Calculated properties

According to B3LYP-D4/C-PCM, the reaction intermediate for Mo–O bond cleavage by F⁻ in MoO₂(OH)-OMoO₂OH (MoO₃ cluster model) in aqueous solution (4 further explicit waters, etchant at 1 mol/L, a path on which the metal first binds the new group; at this point: with the bond whole and a new group other than water on the metal) has a d(Mo–O) for the bond to the leaving group of 1.898 Å, a Mo-F bond length (entering group) of 1.933 Å and an angle between the newly formed bond and the leaving-group bond of 152 degrees.

According to ωB97X-D3(BJ), the homogeneous gas-phase protolytic reaction between MoOCl₃ and HCOOH producing MoO(HCOO)Cl₂ and HCl has a distance between the newly bonded Mo and O atoms in the first product of 2.12 Å, a Mayer's bond order for the new molybdenum-oxygen bond in the first-listed product of 1.05, a net atomic charge of Mo in the first product by Hirshfeld partitioning of 0.80 e, a r_H–Cl (new bond in product 2) of 1.28 Å and a Mayer bond index for the H-Cl bond formed in the second product of 0.99.

According to ωB97X-D3(BJ), the gas-phase oxygen transfer MoCp(CO)(NO) + N2O → MoOCp(CO)(NO) + N2 has a distance between the newly bonded Mo and O atoms in the first product of 1.72 Å, a Mayer's bond order for the new molybdenum-oxygen bond in the first-listed product of 1.87 and a net atomic charge of Mo in the first product by Hirshfeld partitioning of 0.58 e.

At the B3LYP-D4/C-PCM level, the saddle point for cleavage of the Mo-O bond of the MoO₂(OH)-OMoO₂OH model cluster of MoO₃ by H2O, in aqueous solution (6 further explicit waters, in pure water, hydrolysis; at this point: Mo-O breaks) shows a d(Mo–O) for the bond to the leaving group of 3.112 Å and an absolute value of the imaginary frequency of 52 cm⁻¹.

At the ωB97X-V level, the transition state of the gas-phase reaction MoO2(acac)2 + cyclo[NHSiH2NHSiH2] → MoO2(cyclo[NSiH2NHSiH2])(acac) + Hacac (singlet path; second reactant: a molecular model of a silazane ring of two Si; surface modeled: silicon nitride; Hacac: acetylacetone (enol), acac: acetylacetonate) shows a r(Mo–O) for the bond being broken of 2.21 Å, a bond order (Mayer) of the Mo–O bond undergoing cleavage of 0.41, a r(H–N) for the bond being broken of 1.33 Å, a bond order (Mayer) of the H–N bond undergoing cleavage of 0.34, a forming Mo–N bond length of 2.07 Å and a Mayer's bond order for the nascent molybdenum-nitrogen bond of 0.72.

At the ωB97X-D3(BJ) level, the reactant complex of the gas-phase protolysis MoO2(acac)2 + HCOOH → MoO2(HCOO)(acac) + Hacac (singlet; Hacac: acetylacetone (enol), acac: acetylacetonate) shows a Mo-O internuclear distance for the bond broken in going from reactants to products of 2.00 Å, a Mayer bond order of the reaction's scissile Mo–O bond of 0.87, a H-O internuclear distance for the bond broken in going from reactants to products of 1.00 Å, a Mayer bond order of the reaction's scissile H–O bond of 0.89, a Mo-O internuclear distance for the bond formed in going from reactants to products of 4.18 Å and a Mayer bond order of the Mo–O bond formed in the reaction of 0.00.